Computed values

According to GGA-PBEsol, In2CaTe4 (I-4, No. 82) has an elastic constant C13 of 16.04 GPa, an elastic constant C33 of 11.83 GPa, an elastic constant C44 of 8.12 GPa, a Poisson's ratio (Hill average) of 0.342, a longitudinal speed of sound in a polycrystal of 2.175 km/s and a transverse speed of sound in a polycrystal of 1.065 km/s.
At the DD-r2SCANH level, O (Cmme) shows a calculated smallest direct gap of 2.716 eV.
According to OFR2, Ga2TeSe (P4mm, No. 99) has a density of states within about 0.2 eV of the Fermi level of 0.354 states/eV per atom and a mean Fermi velocity of 9.269 10⁵ m/s.
According to DFT-LDA, Pt3SSe2Te3 (P3m1, No. 156) (remark: doubtful: it includes the strain energy of another functional's geometry) has a formation energy of -0.39 eV/atom.
At the HSE06 hybrid DFT level, Sn4Ga2Pt2SrBa (Amm2, No. 38) shows a lowest optical phonon at the zone centre (negative if imaginary) of 57.94 cm⁻¹.
According to MACE-MPA-0 (machine-learned potential), TiLiNaTeO6 (R3, No. 146) has a shear modulus (Hill average) of 31.24 GPa, a Young's modulus (Hill average) of 77.03 GPa, an elastic constant C11 of 189.4 GPa, an elastic constant C12 of 74.44 GPa, an elastic constant C13 of 5.67 GPa and an elastic constant C33 of 37.17 GPa.
At the r2SCAN+D3(BJ)-ATM level, NbBS (R-3m, No. 166) shows a formation energy of -1.09 eV/atom.
According to HSE06 hybrid DFT, B6NP5 (P3m1, No. 156) has a calculated band gap of 1.71 eV.
At the SCAN+rVV10 level, Nb2TaZr (Fm-3m, No. 225) shows a volume of 18.7 Å³/atom.
At the HSE06 hybrid DFT level, Ti2SiC (P4/mmm, No. 123) (-0.5% [100] uniaxial strain) shows a density of states within about 0.2 eV of the Fermi level of 0.103 states/eV per atom, an energy relative to the unstrained cell of 0.296 meV/atom and a uniaxial stress, positive in tension of -1.440 GPa.
According to SCAN+rVV10, Sn5SrTe6 (C2/m, No. 12) has a calculated smallest direct gap of 0.431 eV.
According to DFT-LDA, Lu4Ba3O9 (R32, No. 155) (remark: doubtful: it includes the strain energy of another functional's geometry) has a formation energy of -3.58 eV/atom.